Computed values

formula  theory  remark  Gibbs adsorption energy within the harmonic approximation at 200 °C and 10 Pa [eV]  Gibbs adsorption energy within the harmonic approximation at 300 °C and 10 Pa [eV]  Gibbs adsorption energy within the harmonic approximation at 400 °C and 10 Pa [eV]
C2H6 surface species on an WSi2(112) slab (tetragonal, Si-terminated)  optB88-vdW//rev-vdW-DF2  the same calculation in rev-vdW-DF2 missed its lab check on binding energies  0.66  0.85  1.03
AlBr2Cl adsorbate on Al-terminated γ-TiAl (110)  rev-vdW-DF2  this method missed its lab check on binding energies  -0.76  -0.50  -0.24